Computed values

DFT-r2SCAN gives Mg6Pt5Ga (space group Immm) a Pt 5d PDOS at EF (states/eV/Pt atom) of 0.21, a Ga 4s PDOS at EF (states/eV/Ga atom) of 0.063 and a Ga 4p PDOS at EF (states/eV/Ga atom) of 0.35.
DFT-r2SCAN gives Y4AgAl12 (space group Im-3m, #229) an Y 4d PDOS at EF (states/eV/Y atom) of 0.54, an Ag 4d PDOS at EF (states/eV/Ag atom) of 0.063 and an Al 3p PDOS at EF (states/eV/Al atom) of 0.20.
DFT-r2SCAN predicts that ZrIrB4 (space group Pbam, #55) has a Zr 4d PDOS at EF (states/eV/Zr atom) of 0.69, an Ir 5d PDOS at EF (states/eV/Ir atom) of 0.61 and a B 2p PDOS at EF (states/eV/B atom) of 0.13.
DFT-r2SCAN gives Ni3Pd3Pt (space group R-3, #148) a Ni 3d PDOS at EF (states/eV/Ni atom) of 1.18, a Pd 4d PDOS at EF (states/eV/Pd atom) of 0.61 and a Pt 5d PDOS at EF (states/eV/Pt atom) of 0.58.
DFT-r2SCAN gives Ca8Ag2Al (space group C2/m) a Ca 3d PDOS at EF (states/eV/Ca atom) of 0.49, an Ag 4d PDOS at EF (states/eV/Ag atom) of 0.022 and an Al 3p PDOS at EF (states/eV/Al atom) of 0.65.
DFT-r2SCAN gives NbSi (space group Cmcm, #63) a Nb 4d PDOS at EF (states/eV/Nb atom) of 0.84 and a Si 3p PDOS at EF (states/eV/Si atom) of 0.11.
DFT-r2SCAN gives La3Pd7Si4 (space group C2/m, #12) a La 5d PDOS at EF (states/eV/La atom) of 0.55, a La 4f PDOS at EF (states/eV/La atom) of 0.057, a Pd 4d PDOS at EF (states/eV/Pd atom) of 0.23 and a Si 3p PDOS at EF (states/eV/Si atom) of 0.49.
DFT-r2SCAN predicts that RhPt4In (space group C2/m) has a Rh 4d PDOS at EF (states/eV/Rh atom) of 1.84, a Pt 5d PDOS at EF (states/eV/Pt atom) of 0.99, an In 5s PDOS at EF (states/eV/In atom) of 0.099 and an In 5p PDOS at EF (states/eV/In atom) of 0.13.
DFT-r2SCAN predicts that RhAu2Zn6 (space group C2/m, #12) has a Rh 4d PDOS at EF (states/eV/Rh atom) of 0.42, an Au 5d PDOS at EF (states/eV/Au atom) of 0.043 and a Zn 3d PDOS at EF (states/eV/Zn atom) of 0.006.
DFT-r2SCAN predicts that LaAu11Zn (space group C2/m) has a La 5d PDOS at EF (states/eV/La atom) of 0.52, a La 4f PDOS at EF (states/eV/La atom) of 0.10, an Au 5d PDOS at EF (states/eV/Au atom) of 0.073 and a Zn 3d PDOS at EF (states/eV/Zn atom) of 0.007.
DFT-r2SCAN gives Ti2Pd2Pt5 (space group C2/m, #12) a Ti 3d PDOS at EF (states/eV/Ti atom) of 0.62, a Pd 4d PDOS at EF (states/eV/Pd atom) of 0.35 and a Pt 5d PDOS at EF (states/eV/Pt atom) of 0.51.
DFT-r2SCAN predicts that HfPtAl (space group P-62m, #189) has a Hf 5d PDOS at EF (states/eV/Hf atom) of 1.03, a Pt 5d PDOS at EF (states/eV/Pt atom) of 0.26 and an Al 3p PDOS at EF (states/eV/Al atom) of 0.45.
DFT-r2SCAN predicts that LaYIr2P2O2 (space group P4mm, #99) has a La 5d PDOS at EF (states/eV/La atom) of 0.16, a La 4f PDOS at EF (states/eV/La atom) of 0.068, an Y 4d PDOS at EF (states/eV/Y atom) of 0.12, an Ir 5d PDOS at EF (states/eV/Ir atom) of 0.29, a P 3p PDOS at EF (states/eV/P atom) of 0.30 and an O 2p PDOS at EF (states/eV/O atom) of 0.032.
DFT-r2SCAN gives Y2Sc3Sn2 (space group C2/m, #12) an Y 4d PDOS at EF (states/eV/Y atom) of 0.73, a Sc 3d PDOS at EF (states/eV/Sc atom) of 0.74, a Sn 5s PDOS at EF (states/eV/Sn atom) of 0.006 and a Sn 5p PDOS at EF (states/eV/Sn atom) of 0.094.
DFT-r2SCAN gives Hf4CuInN2 (space group P-6m2) a Hf 5d PDOS at EF (states/eV/Hf atom) of 0.57, a Cu 3d PDOS at EF (states/eV/Cu atom) of 0.12, an In 5s PDOS at EF (states/eV/In atom) of 0.016, an In 5p PDOS at EF (states/eV/In atom) of 0.11 and a N 2p PDOS at EF (states/eV/N atom) of 0.084.
DFT-r2SCAN predicts that HfZr3N2 (space group P-3m1) has a Hf 5d PDOS at EF (states/eV/Hf atom) of 0.87, a Zr 4d PDOS at EF (states/eV/Zr atom) of 0.84 and a N 2p PDOS at EF (states/eV/N atom) of 0.12.